Simulation summary

β-tungsten silicide, neutral vacancy on the W sublattice, 27-atom supercell, W-rich conditions / SevenNet-l3i5+D3(BJ) (machine-learned potential) / ΔEf 2.5 eV
GeSb₂SeTe₃ (R3m), neutral interstitial Ge, supercell size: 28 atoms, reference: pure elements / SevenNet-l3i5 (machine-learned potential) (remark: doubtful: it includes the strain energy of another functional's geometry) / ΔEf 0.9 eV